| Crystal | Symmetry | System | Functional | Remark | Result |
|---|---|---|---|---|---|
| Al4AuSc5(110) | P4/mmm | 7.1 Å slab | hybrid DFT (HSE06) | doubtful: it includes the strain energy of another functional's geometry | E_surf 1.4 J m⁻² |
| Cu2SiSe4(101) | I-42m | 4.7 Å slab | vdW-DF3-opt1 | - | N(E) within ~0.2 eV of EF 1.045 states/eV per atom |
| chalcopyrite InCuS2 | I-42d | rhodium at the copper position, 1 in every 8 substituted | r²SCAN+D3(BJ) | doubtful: the run may have ended in a false, metastable or unconverged electronic or spin state | ΔE_sub 1.7 eV |
| HfB(100) | Cmcm | 10.5 Å slab | optB88-vdW | doubtful: it includes the strain energy of another functional's geometry | E_surf 3.0 J m⁻² |